DFT results

HSE06 ΔSCF on r²SCAN geometries run on β-Si3N4 (P63/m), O on N's site next to P on Si's site, charge -2, on the N site with 3 Si at 1.73 Å, atom: Si with 1 O at 1.63 Å and 3 N at 1.73 to 1.75 Å, 1.6 Å from the defect (remark: such values missed their lab check; the frozen core may make Si's shifts 10 to 20% too large) finished: Si 2p core-electron binding energy shift (ΔCEBE) relative to the pristine lattice = -0.50 eV
r²SCAN + T-matrix and Boltzmann transport run on monoclinic hafnium(IV) oxide, beryllium at the hafnium position (Be_Hf), charge -2, Be relaxed off the site, like an interstitial beside a vacancy, no free-carrier scattering, 1e20 defects/cm³, averaged over directions (remark: this method missed its lab check on dopants that give free carriers; the defect's scattering is probably a little low; the host's anharmonic force constants fit less well than usual) finished: lattice thermal conductivity (T = 300 K, boundary mean free path Λb = 20 nm) = 4.50 W m⁻¹ K⁻¹, lattice thermal conductivity (T = 300 K, boundary mean free path Λb = 100 nm) = 6.48 W m⁻¹ K⁻¹, lattice thermal conductivity (T = 300 K, boundary mean free path Λb = 1000 nm) = 8.74 W m⁻¹ K⁻¹